Calculated properties

Task: estimate the r²SCAN+rVV10 result for the (100) surface of Ba2Ga2Se5 (Pbca).
Answer: ionization potential 4.67 eV

Q: What does r²SCAN+rVV10 give for the (121) surface of Na4MgGa2SnO8 (P2/m)?
A: The ionization potential is 5.35 eV.